Computed values

a mean-field microkinetic model on r2SCAN+rVV10//rev-vdW-DF2 (worse than guessing on published processes) run on thermal ALD of CoSi2 on Si-terminated CoSi2(111) from Co(acac)3, then SiHCl3, then H2, doses: 10 Pa for 2 s then 100 Pa for 10 s then 100 Pa for 10 s, with 5 s purges, acac: acetylacetonate (remark: this model missed its lab check; growth from the precursor alone may be false; the model has no sink for the precursor's carbon, so any that stays limits growth; no growth of CoSi2, with solid SiO2 favoured; that may be false, as this functional puts deposition too far uphill; not yet steady) finished: net areal density of Co atoms added per cycle at 200 °C = 0.015 atoms/nm², net areal density of Si atoms added per cycle at 200 °C = 0.014 atoms/nm²
a mean-field microkinetic model on RPBE//rev-vdW-DF2 (worse than guessing on published processes) run on thermal ALD of CoSi on Co/Si-terminated CoSi(100) from CoCp(CO)2, then Si2H6, doses: 10 Pa for 2 s then 100 Pa for 10 s, with 5 s purges (remark: this model missed its lab check; growth from the precursor alone may be false; the model has no sink for the precursor's carbon, so any that stays limits growth; self-limited growth, off the film's composition, with solid C favoured) finished: net areal density of Co atoms added per cycle at 400 °C = 2.9 atoms/nm², net areal density of Si atoms added per cycle at 400 °C = 5.7 atoms/nm²